| compound | space group | case | functional | remark | result |
|---|---|---|---|---|---|
| (10-10) MnSn surface | P6/mmm, no. 191 | 7.7 Å thick film | DFT (PBEsol) | - | work function 4.25 eV |
| CaMg2Au2 | P4/mmm, no. 123 | - | r2SCAN meta-GGA | - | density of states within about 0.4 eV of the Fermi level 0.433 states/eV per atom |
| Ba2Ta15O32 | R-3 | - | DFT-LDA | - | density of states within about 0.4 eV of the Fermi level 0.178 states/eV per atom |
| (100) α-VIr surface | Cmmm, no. 65 | 8.6 Å thick film | HSE06 hybrid DFT | - | calculated band gap 0.00 eV |
| CdZnS2 | Cm, no. 8 | Hg(Cd) (site 1 of 2), 1-in-8 replacement | r2SCAN meta-GGA | - | substitution energy 1.20 eV |
| Ta4Mo3Ir | Pmmm, no. 47 | neutral V(Ta) (next to 8 Mo), 32-atom supercell, referenced to the pure elements | SG4 | doubtful: it includes the strain energy of another functional's geometry | defect formation energy 5.46 eV |
| ScCo2Zn | Cmcm, no. 63 | - | MACE-MPA-0 (machine-learned potential) | - | bulk modulus 127 GPa |
| Ge9Si | I-4 | neutral Ge-on-Si antisite, 40-atom cell, Si-rich | SevenNet-l3i5 (machine-learned potential) | - | defect formation energy 0.02 eV |
| Fe3Co2PtNi6 | Pmm2 | neutral Ni-on-Fe antisite (next to 2 Co and 10 Ni), 48-atom cell | r2SCAN+rVV10 | - | density of states within about 0.4 eV of the Fermi level 0.619 states/eV per atom; spin polarisation near the Fermi level -54.25 %; net spin moment of the cell 66.73 μB; largest spin moment on one atom 3.180 μB |
| PbCd3SSe3 | Pmm2 | neutral Se vacancy (next to 3 Cd and 1 Pb), 32-atom cell, from the pure elements | PET-OMAD-S (machine-learned potential) | - | defect formation energy 2.05 eV |
| HfSn2S4Se2 | C2/m, no. 12 | 2D form, 2-layer slab | r2SCAN+D3(BJ) | - | mean distance to the nearest neighbour 2.595 Å; height between the outermost atoms 9.358 Å; mean spacing of the layers 6.095 Å |
| Mo5Ag | P2/m | (100) surface, 5.3 Å film | HISS | - | density of states within about 0.2 eV of the Fermi level 0.553 states/eV per atom |